First-principles data

An O atom (neighbours Ga at 1.82 Å (which has 4 O), Zn at 1.95 Å (4 O), In at 2.09 Å (3 O); 2.6 Å from the defect) at an O vacancy (charge 0; the missing O was bonded to 1 In and 3 Zn; nearest metals In at 1.4 Å, Zn at 1.7 Å, Zn at 2.1 Å, Zn at 2.4 Å and Ga at 3.7 Å) in amorphous InGaZnO4 quenched at 270 K/ps was studied in r2SCAN (remark: not checked against measurements; a learned potential made the glass; with the core hole its sign may differ), where its initial-state O 1s binding-energy shift (relative to its element's mean in the defect-free film) equals 0.22 eV and its initial-state O 1s binding-energy shift (relative to the same atom without the defect) equals 0.50 eV.
An O atom (bonded to 1 In, 2 Ga and 1 Zn; 3.92 Å from the defect) at an O vacancy holding one H (charge -1; as H on metal; the missing O was bonded to 2 In and 2 Zn; nearest metals In at 1.7 Å, Zn at 1.9 Å, Zn at 2.0 Å, Zn at 2.6 Å and Zn at 3.3 Å) in amorphous In-Ga-Zn oxide (In:Ga:Zn = 1:1:2) was studied in r2SCAN (remark: not checked against measurements; a learned potential made the glass; it may ionize in a larger cell; metals trap two of the electrons, and in HSE06 such forms are almost never as stable as charge +1; includes a lasting rearrangement of the glass; without the cell's charged background, about 0.2 eV higher per unit of positive charge; with the core hole its sign may differ), where its initial-state O 1s binding-energy shift (relative to its element's mean in the defect-free film) equals 0.59 eV and its initial-state O 1s binding-energy shift (relative to the same atom without the defect) equals 0.06 eV.
An O atom (neighbours Ga at 1.80 Å (which has 4 O), Zn at 1.94 Å (5 O), Zn at 1.96 Å (4 O)) in a-Ga-Zn-O (cation ratio Ga:Zn = 1:1) (defect-free, melt-quenched sample 2) was studied in r2SCAN (remark: not checked against measurements; a learned potential made the glass), where its initial-state O 1s binding-energy shift (relative to its element's mean in the defect-free film) equals -0.35 eV.
An O atom (bonded to 3 In and 1 Ga; 3.59 Å from the defect) at an O vacancy (charge +2; the missing O was bonded to 1 In and 2 Ga; nearest metals Ga at 2.3 Å, Ga at 2.4 Å, In at 2.4 Å, Ga at 3.1 Å and Ga at 3.1 Å) in a-In-Ga-O (cation ratio In:Ga = 2:1) was studied in r2SCAN (remark: not checked against measurements; a learned potential made the glass; the structure isn't a minimum in HSE06; includes a lasting rearrangement of the glass; without the cell's charged background, about 0.2 eV higher per unit of positive charge; with the core hole its sign may differ), where its initial-state O 1s binding-energy shift (relative to its element's mean in the defect-free film) equals 0.58 eV and its initial-state O 1s binding-energy shift (relative to the same atom without the defect) equals 0.00 eV.
An O atom (bonded to 4 Zn; 3.85 Å from the defect) at an O vacancy (charge +2; the missing O was bonded to 2 In and 2 Zn; nearest metals In at 2.1 Å, Zn at 2.6 Å, Zn at 2.6 Å, In at 2.7 Å and Zn at 3.2 Å) in a-In-Zn-O (cation ratio In:Zn = 1:3) was studied in r2SCAN (remark: not checked against measurements; a learned potential made the glass; includes a lasting rearrangement of the glass; without the cell's charged background, about 0.2 eV higher per unit of positive charge; with the core hole its sign may differ), where its initial-state O 1s binding-energy shift (relative to its element's mean in the defect-free film) equals -0.30 eV and its initial-state O 1s binding-energy shift (relative to the same atom without the defect) equals -0.14 eV.
Within r2SCAN, an O atom (bonded to 3 Ga; 2.65 Å from the defect) at an O vacancy holding one H (charge +1; as H on metal; the missing O was bonded to 4 Ga; nearest metals Ga at 1.8 Å, Ga at 2.1 Å, Ga at 2.2 Å, Ga at 2.3 Å and Ga at 3.4 Å) in Ga2O3 (amorphous) (remark: not checked against measurements; a learned potential made the glass; without the cell's charged background, about 0.2 eV higher per unit of positive charge; with the core hole its sign may differ) is found to have an initial-state O 1s binding-energy shift (relative to its element's mean in the defect-free film) of 0.18 eV and an initial-state O 1s binding-energy shift (relative to the same atom without the defect) of 0.20 eV.
Within r2SCAN, an O atom (neighbours Ga at 1.87 Å (which has 4 O), Zn at 1.95 Å (4 O), In at 2.15 Å (6 O), In at 2.24 Å (6 O)) in amorphous In-Ga-Zn oxide (In:Ga:Zn = 1:3:2) (defect-free, quenched sample 2) (remark: not checked against measurements; a learned potential made the glass) is found to have an initial-state O 1s binding-energy shift (relative to its element's mean in the defect-free film) of 0.28 eV.